Computed values

| crystal | space group | system | method | remark | result |
|---|---|---|---|---|---|
| ordered In₀.₅Ga₀.₂₅Al₀.₂₅P | I-42m | (211) facet | DFT (r2SCAN) | - | surface energy 0.97 J/m² |
| LuV(BO₃)₂ | R-3 | temperature: 300 | hybrid DFT (HSE06) | without scattering by spins | lattice thermal conductivity in its best direction at 300 K by the Boltzmann equation in HSE06 11.19 W/(m K); mean lattice thermal conductivity with one isotope of each element at 300 K by the Boltzmann equation in HSE06 10.76 W/(m K); lattice thermal conductivity along a at 300 K by the Boltzmann equation in HSE06 11.19 W/(m K); lattice thermal conductivity along b at 300 K by the Boltzmann equation in HSE06 11.19 W/(m K); lattice thermal conductivity along c at 300 K by the Boltzmann equation in HSE06 9.53 W/(m K) |
| B2 MgTl | Pm-3m | - | DFT (r2SCAN) | - | least plasma energy over polarisations 9.35 eV; ratio of the second-greatest to the greatest of the three principal plasma energies 1; share of sunlight that a flat surface absorbs 14 %; transmittance of daylight through a film 10 nm thick 46 %; plasmonic quality −ε1/ε2 at 633 nm 6.52; reflectance at 633 nm 93 % |
| W₂Si₃O₁₂ | C2/c | - | DFT (r2SCAN) | - | density 5.09 g/cm³; energy above competing phases 43 meV/atom; cohesive energy 6.41 eV/atom |
| NbCu₃ | P4/nmm | - | DFT (r2SCAN) | - | magnetic moment 0.00 μB per atom |
| Hg₂SnS₄ | I-42m | - | hybrid DFT (HSE06) | - | calculated band gap 1.70 eV |
| CaTa₂SbO₃N₃ | R3 | - | DFT (r2SCAN) | - | density 7.91 g/cm³; energy above competing phases 251 meV/atom; cohesive energy 6.10 eV/atom |
| Y2ScAlN | P4/mmm | - | DFT (r2SCAN) | - | shear modulus 75 GPa; Young's modulus 179 GPa |
| Ba₂ZnP₂ | Ibam | - | DFT (r2SCAN) | - | volume 28.7 Å³ per atom |
| Bi₁₃As₂ | C2/m | - | r2SCAN+rVV10 | - | volume 33.1 Å³ per atom |
| CaLaAg₂O₄ | P4/mmm | (103) facet | DFT (r2SCAN) | perhaps lowered by a distortion | surface energy 0.47 J/m² |
| BaCdGaF₇ | C2/c | - | hybrid DFT (HSE06) | - | magnetic moment 0.00 μB per atom |